Computed values

crystal & case & method & remark & result \\
\hline
Mo(CH3C(CH2)(CH3)N)((CH3)3CN)(N(CH3)2)2 adsorbed on Mo/Si-terminated tetragonal MoSi2(110) & - & rev-vdW-DF2 & - & nearest surface Si distance from adsorbate Mo 2.56 Å; shortest Mo(adsorbate)–Mo(surface) bond length 2.96 Å; nearest surface Si distance from adsorbate C 1.95 Å; nearest surface Mo distance from adsorbate C 2.59 Å; nearest surface Mo distance from adsorbate H 2.01 Å; nearest surface Si distance from adsorbate N 1.87 Å \\
Mo(cyclo[CCHCHCHCH]) adsorbed on Si-terminated Mo3Si(110) precovered with 20.7 Si per nm² & 1.35 nm² cell & rev-vdW-DF2 & the surface itself rearranges; the layer rearranges into a lower form than its reference; an adsorbed state may be short-lived; the layer is metastable & nearest surface Si distance from adsorbate Mo 2.45 Å; nearest surface Si distance from adsorbate C 1.90 Å; longest Mo-C bond length in the adsorbate 2.38 Å; maximum C–C bond distance in the adsorbate 1.46 Å \\